Simulation summary

SiO2 (P6322), neutral vacant Si site, 36-atom cell by GGA-PBE → net spin magnetic moment per cell 3.998 μ_B, largest on-site spin moment 0.767 μ_B
α-CsHF2 (I4/mcm), S substituting for F, 1 in 16 by GGA-PBEsol → net spin magnetic moment per cell 1 μ_B
P, Zn on a lattice site in a sheet, 1 in 32 by DFT-LDA → net spin magnetic moment per cell 1 μ_B, largest on-site spin moment 0.177 μ_B
CsCl-type AlIr, Fe incorporated on the Al sublattice, 1 in 16 by GGA-PBE → net spin magnetic moment per cell 4.032 μ_B, largest on-site spin moment 3.061 μ_B
BaSb2O6 (P-31m), Hf incorporated on the Sb sublattice, 1 in 6 by GGA-PBE → net spin magnetic moment per cell 1 μ_B, largest on-site spin moment 0.125 μ_B
InAlSc4N6 (Cmmm), neutral vacant N site (site 1 of 4), 24-atom cell by AM05 (remark: doubtful) → net spin magnetic moment per cell 0.038 μ_B, largest on-site spin moment 0.006 μ_B
TiSiC2 (P1), neutral vacant Si site (site 2 of 4), 48-atom cell by r²SCAN (remark: doubtful: the moment doesn't fit the electron count, so bands are partly filled on this k-mesh) → net spin magnetic moment per cell 1.663 μ_B, largest on-site spin moment 0.434 μ_B
CdPbI4 (R-3m), In incorporated on the Pb sublattice, 1 in 4 by PBE+D3(BJ) (remark: doubtful: the moment doesn't fit the electron count, so bands are partly filled on this k-mesh) → net spin magnetic moment per cell 0.778 μ_B, largest on-site spin moment 0.225 μ_B
AlYO3 (R-3c), N incorporated on the O sublattice, 16.7% N by PW91 → net spin magnetic moment per cell 1 μ_B, largest on-site spin moment 0.251 μ_B
MgGeN2 (P3m1), neutral vacant N site (next to 1 Ge), 36-atom cell by r2SCAN+D3(BJ) (remark: doubtful) → net spin magnetic moment per cell 0.144 μ_B, largest on-site spin moment 0.005 μ_B
zinc-blende GaP (F-43m), neutral vacant Ga site, 32-atom cell by GGA-PBE (remark: doubtful: the moment doesn't fit the electron count, so bands are partly filled on this k-mesh) → net spin magnetic moment per cell 1.889 μ_B, largest on-site spin moment 0.330 μ_B
SnSiO4 (P2), N incorporated on the O sublattice (site 5 of 6), 4.17% N by GGA-PBEsol → net spin magnetic moment per cell 1 μ_B, largest on-site spin moment 0.495 μ_B
VBi2AsO8 (C2), Si incorporated on the Bi sublattice (site 2 of 2), 1 in 4 by GGA-PBE (remark: doubtful) → net spin magnetic moment per cell 0.332 μ_B, largest on-site spin moment 0.069 μ_B
Mg4STe3 (P3m1), neutral interstitial H, 32-atom cell by PBE+D3(BJ) → net spin magnetic moment per cell 1 μ_B, largest on-site spin moment 0.195 μ_B
SnGeO4 (Cmmm), Al incorporated on the Ge sublattice, 1 in 4 by GGA-PBE (remark: doubtful) → net spin magnetic moment per cell 0.181 μ_B, largest on-site spin moment 0.023 μ_B
SnZnPAs (P3m1), neutral vacant Sn site, 36-atom cell by DFT-LDA (remark: doubtful: the moment doesn't fit the electron count, so bands are partly filled on this k-mesh) → net spin magnetic moment per cell 0.993 μ_B, largest on-site spin moment 0.525 μ_B
alpha-Si3N4, C incorporated on the N sublattice (site 4 of 4), 1 in 16 by LAK → net spin magnetic moment per cell 1 μ_B, largest on-site spin moment 0.392 μ_B
SnCoCu2S4 (I-42m), Cr incorporated on the Co sublattice, 1 in 4 by WC → net spin magnetic moment per cell 1 μ_B, largest on-site spin moment 3.487 μ_B
Si9Ge3N16 (P1), neutral vacant N site (site 5 of 16), 28-atom cell by r²SCAN → net spin magnetic moment per cell 1 μ_B, largest on-site spin moment 0.104 μ_B
antifluorite K2O, neutral interstitial Cu, 48-atom cell by GGA-PBEsol → net spin magnetic moment per cell 1 μ_B, largest on-site spin moment 0.130 μ_B
LuScSi2O7 (C2), neutral Lu interstitial, 33-atom cell by GGA-PBEsol → net spin magnetic moment per cell 1 μ_B, largest on-site spin moment 0.119 μ_B
ZnCdSSe (P3m1), As incorporated on the S sublattice (next to 3 Cd and 1 Zn), 1 in 8 by RPBE (remark: doubtful: the moment doesn't fit the electron count, so bands are partly filled on this k-mesh) → net spin magnetic moment per cell 0.771 μ_B, largest on-site spin moment 0.194 μ_B
ZnCd4S3Se2 (Cm), Cl incorporated on the S sublattice (site 1 of 3), 1 in 9 by vdW-DF (remark: doubtful) → net spin magnetic moment per cell 0.000 μ_B, largest on-site spin moment 0.000 μ_B
CuAu-ordered AlGaN2 (P-4m2), neutral vacant N site, 32-atom cell by GGA-PBE → net spin magnetic moment per cell 0.969 μ_B, largest on-site spin moment 0.137 μ_B
Al3ScO6 (R3), Zn incorporated on the Sc sublattice, 1 in 4 by PBE+U → net spin magnetic moment per cell 1 μ_B, largest on-site spin moment 0.094 μ_B
PbF2 (Fm-3m), Ag incorporated on the Pb sublattice, 1 in 8 by GGA-PBEsol → net spin magnetic moment per cell 0.954 μ_B, largest on-site spin moment 0.234 μ_B
TiZrSr2O6 (I4/m), La incorporated on the Sr sublattice, 1 in 8 by GGA-PBEsol (remark: doubtful) → net spin magnetic moment per cell 0.355 μ_B, largest on-site spin moment 0.060 μ_B
CaLiN (Pnma), neutral Ca antisite on the Li site, 24-atom cell by r²SCAN → net spin magnetic moment per cell 0.925 μ_B, largest on-site spin moment 0.053 μ_B
VMgLiO4 (Cmcm), neutral interstitial Mg, 28-atom cell by GGA-PBE → net spin magnetic moment per cell 2 μ_B, largest on-site spin moment 0.886 μ_B
Mg2SiO4 (P-3m1), N incorporated on the O sublattice (site 2 of 2), 1 in 24 by GGA-PBEsol → net spin magnetic moment per cell 1 μ_B, largest on-site spin moment 0.490 μ_B
Mo2W2Se3Te5 (P3m1), As incorporated on the Te sublattice (site 4 of 5), 6.67% As by DFT-LDA (remark: doubtful) → net spin magnetic moment per cell 0.000 μ_B, largest on-site spin moment 0.000 μ_B
LiPF6 (R-3), neutral interstitial Li, under +3% of biaxial strain in the (0001) plane (on the ordered crystal's own axes), 32-atom cell by GGA-PBEsol → net spin magnetic moment per cell 1 μ_B, largest on-site spin moment 0.334 μ_B